Simulation summary

Q: What does HSE06 give for Mo at the Al position (Mo_Al) in wurtzite AlN (charge +1, spin 1, about C3v symmetry, nucleus: N with 3 Al at 1.91 Å and 1 Mo at 2.06 Å, 2.06 Å from the atom with the most spin)?
A: The smallest-magnitude principal value of the ¹⁴N hyperfine tensor is -0.99 MHz, the intermediate-magnitude principal value of the ¹⁴N hyperfine tensor is -0.99 MHz, the A(¹⁴N) principal value (largest in magnitude) is -4.54 MHz and the core spin-polarisation contribution to the ¹⁴N Fermi contact term is -1.14 MHz.